Calculated properties

a Mg3ZrAu2(110) slab in Pmc2_1, #26 (4.0 Å film) was studied in GGA-PBEsol, where its computed band gap equals 0.00 eV. La4Al3InSe8 in Cm, #8 was studied in HSE, where its computed band gap equals 0.63 eV. a Sc2CuGa3(11-20) slab in P3m1, #156 (10.5 Å film) was studied in GGA-PBEsol, where its computed band gap equals 0.00 eV. Sr2MgSn in Fm-3m, #225 was studied in r²SCAN, where its computed band gap equals 0.00 eV. A (110)-oriented slab of Ba4Mg5Y (about 12 Å thick (on the ordered crystal's own axes), with La for the outermost Ba) was studied in HSE, where its computed band gap equals 0.00 eV. Within HISS, YFePdSi2 in I-4m2, #119 is found to have a computed band gap of 0.00 eV. Within HISS, CsRbPdSe2 in Imm2 is found to have a computed band gap of 2.12 eV. Within GGA-PBEsol, the (11-20) surface of SrCa3Cu4 in P3m1 (10.4 Å film) is found to have a computed band gap of 0.00 eV.